Simulation summary

At the r2SCAN meta-GGA level, the (001) surface of ScPd2Sn2 [Pmmn] (ending in half a plane of Pd over ScSn, Pd and Pd and, on the other side, ending in half a plane of Pd over 2 Sn) shows an average surface energy of 1.07 J/m² and an average tensile surface stress (τ_11 + τ_22)/2 of 2.0 N/m.
At the HSE06 hybrid DFT level, H in an interstitial position in orthorhombic Sr2ScGaO5 shows a (+/-) thermodynamic transition level above the valence band edge of 2.93 eV and a (+/-) thermodynamic transition level below the conduction band edge of 1.57 eV.